Q: What does HSE06+rVV10 on r2SCAN+rVV10 geometries give for one Re atom on free-standing monolayer h-BN with a six-atom hole (one ring) (remark: the same calculation in r2SCAN+rVV10 missed its lab check)?
A: The energy relative to an adatom on the pristine sheet at its deepest site is -5.96 eV.

Q: What does rev-vdW-DF2 on r2SCAN+rVV10 geometries give for one Re atom on free-standing monolayer 1H-MoS2 with a vacancy of one Mo and all its six S neighbours (remark: the same calculation in r2SCAN+rVV10 missed its lab check; includes a lasting relaxation of the sheet; the empty opening is metastable)?
A: The transition-state energy of through-layer migration, adatom on the pristine layer as reference is -5.97 eV.

Task: estimate the HSE06+rVV10 on r2SCAN+rVV10 geometries result for single-atom Re on a suspended graphene sheet with a 4O-substituted divacancy rim (remark: the same calculation in r2SCAN+rVV10 missed its lab check; a lower state that displaces an atom of the sheet isn't counted).
Answer: energy relative to an adatom on the pristine sheet at its deepest site -2.21 eV